crystal, case, functional, remark, result
reaction Rh(MeCp)(chd)* + O* → Rh(MeCp)* + cyclo[CH(O)CH2CH2CHCHCH]* on Rh(111), "chd: 1,3-cyclohexadiene", harmonic transition-state theory on optB88-vdW//rev-vdW-DF2, "the same calculation in rev-vdW-DF2 missed its lab check on barriers; only an estimate, as no saddle converged; further bonds break past the saddle", "200 °C forward rate constant per site at unit coverages, log10(k/s⁻¹) -6.6; 300 °C forward rate constant per site at unit coverages, log10(k/s⁻¹) -3.4; 400 °C forward rate constant per site at unit coverages, log10(k/s⁻¹) -1.2; log10(k_rev/s⁻¹) at 300 °C, per site at unit coverages -17.1"
"initially bare tetragonal SrTiO3(001), SrO-ended, after replacing 9.9 O per nm² by 2 F each", "removal of one surface atom as SrF2(g), 1.21 nm² cell", r2SCAN+rVV10, "not checked against measurements; a rebuilt layer, which a real surface needn't reach; an upper bound", "removal energy of the most easily removed site found, with surface species providing any ligands 4.87 eV"
H-terminated Si(001)-(2×1), "band of the bend of SiH bonded to two Si and Sn (mixed with the bend of SiH bonded to three Si; the higher in wavenumber of 2 such; one mode per cell) at the reacting site before the step H* + H* → H2(g) (at neighbouring atoms of two dimers in one row (Si-H and Sn-H)), A_cell = 2.4 nm²", r2SCAN+rVV10, not checked against measurements, infrared intensity per cell for polarization perpendicular to the surface 0.0 km/mol
Ge (Fd-3m) with V on 3.12% of the Ge sites (1.4×10²¹ cm⁻³), "periodic array of neutral dopants, at the undoped r2SCAN lattice, no spin-orbit coupling, conduction band edge taken at L", TASK on r2SCAN geometries, not checked against measurements, "Fermi level penetration into the valence band (rigid bands of the pure host, same hole density) 0.543 eV; electronic density of states at EF from the undoped band structure, held rigid with the same number of valence band holes 4.4e+21 per eV per cm³"
α-cristobalite SiO2(101) slab with single (Q3) silanols at a coverage of 4.9 nm⁻², "surface O atom (bonded to H and Si, and to Ni of the adsorbate; donating an H bond to O; 0.1 Å below the adsorbate-free surface's top heavy atom) beside the adsorbed product of the step O-Ni(acac)* + N2H4 → O-Ni(NHNH2)* + Hacac (earlier: Ni(acac)2 binds at O-H and loses acac as Hacac), coverage 0.61 × 10¹⁴ cm⁻²", r2SCAN on r2SCAN+rVV10 geometries, the product may have lower forms, ground-state Bader charge of O -1.45 e; Bader charge of O with the core hole (hole charge included) -0.91 e
4H-silicon carbide, "vanadium incorporated on the silicon sublattice paired with aluminum incorporated on the silicon sublattice, 4H polytype, charge -1, spin 1/2, on the hexagonal site of Si and the quasi-cubic site of Si, about Cs symmetry, nucleus: Si with 4 C at 1.86 to 1.89 Å, 3.1 Å from the atom with the most spin, mean of 4 alike", DD-PBE0 on HSE06 geometries, the isotropic part lacks core polarization, isotropic ²⁹Si hyperfine parameter A_iso -28.9 MHz; axial spin-dipolar term b of the ²⁹Si A-tensor (A∥ = a_iso + 2b) -1.59 MHz
amorphous In-Ga-Zn-O (In:Ga:Zn = 3:2:1), "O atom (bonded to 3 In and 1 Ga; 2.71 Å from the defect) at an O vacancy holding one H (charge +1; as H on metal; the missing O was bonded to 2 In and 1 Ga; nearest metals In at 1.9 Å, In at 2.1 Å, Ga at 2.7 Å, Ga at 3.1 Å and Ga at 3.4 Å)", HSE06 on r2SCAN geometries, "such values missed their lab check; a learned potential made the glass; the sign means little, as η is near 1", C_Q(¹⁷O) -1.19 MHz
tetragonal (P42/nmc) Hf0.5Zr0.5O2 with N on 3.12% and F on 3.12% of the anion sites, "cell and ions relaxed to zero stress, single Hf16Zr16O60N2F2 SQS cell", r2SCAN+rVV10, "this method missed its lab check; the tetragonal cell is distorted, and is tetragonal only on average", average clamped static dielectric constant 38.2; lowest principal static κ at fixed strain 19.4; intermediate principal static dielectric constant (strain-clamped) 43.6; largest principal static εr at constant strain 51.5